Q: What does rev-vdW-DF2 give for an adsorbed hydrogen atom on an iridium (111) surface already carrying 1.9 cyclopentadienyl ligands per square nanometer (A = 1.61 nm²) (remark: the layer has a lower arrangement that the search missed)?
A: The minimum bond length from adsorbed-species hydrogen to surface iridium is 1.61 angstrom.

Task: estimate the rev-vdW-DF2 result for atomic H adsorbed on Si-terminated IrSi(011) (axes b < a < c) precovered with 2.5 CH2CHCH2 per nm² (1.57 nm² cell).
Answer: minimum bond length from adsorbed-species hydrogen to surface iridium 1.60 angstrom